Q: What does r2SCAN meta-GGA give for amorphous Hf$_{0.54}$Mg$_{0.31}$Al$_{0.15}$O$_x$N$_y$ (N/(N+O) = 0.35) (remark: a learned potential made the glass)?
A: The static dielectric constant is 17.785.

Task: estimate the r2SCAN meta-GGA result for amorphous Hf$_{0.6}$Al$_{0.15}$Zr$_{0.13}$Y$_{0.12}$O$_{1.865}$ (remark: a learned potential made the glass).
Answer: static dielectric constant 20.081

Q: What does r2SCAN meta-GGA give for amorphous Zn$_{0.7}$Zr$_{0.3}$O$_{1.3}$ (remark: a learned potential made the glass)?
A: The static dielectric constant is 18.769.

Q: What does r2SCAN meta-GGA give for amorphous Al$_{0.51}$Si$_{0.29}$B$_{0.2}$O$_x$N$_y$ (N/(N+O) = 0.11) (remark: a learned potential made the glass)?
A: The static dielectric constant is 6.197.

Task: estimate the r2SCAN meta-GGA result for amorphous Si66Y34 oxynitride with 58% N (remark: a learned potential made the glass).
Answer: static dielectric constant 12.195

Q: What does r2SCAN meta-GGA give for amorphous Ge7Se68S25 (remark: a learned potential made the glass)?
A: The static dielectric constant is 6.939.

Q: What does r2SCAN meta-GGA give for amorphous Al59Ba19Sr15Ca7 oxynitride with 29% N (remark: a learned potential made the glass)?
A: The static dielectric constant is 12.320.

Q: What does r2SCAN meta-GGA give for amorphous Si$_{0.77}$Al$_{0.23}$O$_x$N$_y$ (N/(N+O) = 0.28) (remark: a learned potential made the glass)?
A: The static dielectric constant is 6.223.

Task: estimate the r2SCAN meta-GGA result for amorphous Hf$_{0.54}$Si$_{0.2}$Ta$_{0.14}$Nb$_{0.12}$O$_{2.13}$ (remark: a learned potential made the glass).
Answer: static dielectric constant 16.531

Q: What does r2SCAN meta-GGA give for amorphous Si71Al29 oxynitride with 40% N (remark: a learned potential made the glass)?
A: The static dielectric constant is 6.397.

Q: What does r2SCAN meta-GGA give for amorphous Zn$_{0.61}$Ga$_{0.23}$In$_{0.16}$O$_{1.195}$ (remark: a learned potential made the glass)?
A: The static dielectric constant is 13.351.

Q: What does r2SCAN meta-GGA give for amorphous Zn44In35Si21 oxide (remark: a learned potential made the glass)?
A: The static dielectric constant is 11.770.